Simulation summary

formula, system, method, remark, result
Si3N4 on the polar faces of GaN, "N dangling bond (backed by two Si and one Ga) (charge +1; 1.4 Å into the amorphous Si3N4 from the interface at the Ga face (0001) of GaN; nearest its centre are N at 0.0 Å, N at 1.5 Å and Si at 1.9 Å) in a stack", PBEsol on HSE06 geometries, atoms' shifts narrowly missed their lab check; one small model of the interface, "initial-state N 1s binding energy shift due to the defect, for a single atom 0.0 Å from the defect centre 2.28 eV; initial-state N 1s binding energy shift due to the defect, for a single atom 1.5 Å from the defect centre 3.47 eV; initial-state Si 2p core-level shift (CLS) in binding energy due to the defect for a single atom at 1.9 Å from its centre (lower in value of 2 inequivalent sites there) 0.43 eV; defect-induced Si 2p XPS binding energy shift in the initial-state approximation for the one atom of the higher-valued of 2 types located 1.9 Å from the center of the defect 0.58 eV; initial-state Ga 2p binding energy shift due to the defect, for a single atom 2.1 Å from the defect centre 0.57 eV; initial-state Si 2p binding energy shift due to the defect, for a single atom 2.8 Å from the defect centre 0.85 eV"
Si3N4/Al0.25Ga0.75N (polar faces), "N dangling bond (backed by two Si and one Ga) (charge -1; 1.1 Å into the amorphous Si3N4 from the interface at the metal face (0001) of Al0.25Ga0.75N; nearest its centre are N at 0.0 Å, Si at 1.7 Å and Si at 1.7 Å) in a stack", PBEsol on HSE06 geometries, atoms' shifts narrowly missed their lab check; one small model of the interface, "initial-state N 1s binding energy shift due to the defect, for a single atom 0.0 Å from the defect centre -1.91 eV; initial-state Si 2p core-level shift (CLS) in binding energy due to the defect for a single atom at 1.7 Å from its centre (lower in value of 2 inequivalent sites there) -0.86 eV; defect-induced Si 2p XPS binding energy shift in the initial-state approximation for the one atom of the higher-valued of 2 types located 1.7 Å from the center of the defect -0.78 eV; initial-state Ga 2p binding energy shift due to the defect, for a single atom 1.9 Å from the defect centre -0.74 eV; initial-state contribution to the defect-induced N 1s binding-energy shift ΔEB of an individual atom 2.8 Å from the defect center (algebraically 3rd highest of 3 distinct shifts at that distance) -0.75 eV; defect-induced initial-state N 1s core-level shift averaged over 2 atoms at 2.8 Å from the defect centre, 2nd highest of the 3 groups at that distance -0.60 eV"